DFT (LDA) predicts that the (100) surface of Ru2IrCo (space group I4/mmm, #139) (t_film = 7.4 Å) has a work function Φ of 5.2 eV.

AM05 gives a (10-10)-oriented slab of potassium hexafluororhodate(IV) (K2RhF6) (thickness ≈ 10 Å) a work function Φ of 5.1 eV.

DFT (LDA) predicts that the (001) surface of SrSi2 (space group P4132) (9.7 Å film) has a work function Φ of 3.7 eV.

DFT-PBE gives the (010) surface of TiIrSi2 (space group P21/m, #11) (t_film = 4.0 Å) a work function Φ of 4.7 eV.

PBEsol+SOC predicts that the (0001) surface of hcp cadmium (space group P63/mmc, #194) (t_film = 11.3 Å) (remark: doubtful: the k-mesh, or the interpolation on it, may be too coarse) has a work function Φ of 4.1 eV. Experiment gives Cd (P63/mmc) a work function of 4.1 eV (average value).

DFT-PBEsol predicts that the (010) surface of TiGeSi (space group P21/c, #14) (t_film = 9.8 Å) has a work function Φ of 4.0 eV.

rev-vdW-DF2 gives the (10-10) surface of α-Ta2C (space group P-3m1) (13.4 Å film) a work function Φ of 3.9 eV.

DFT-PBE predicts that the (010) surface of Zr3TiN2 (space group Amm2) (3.8 Å film) has a work function Φ of 3.5 eV.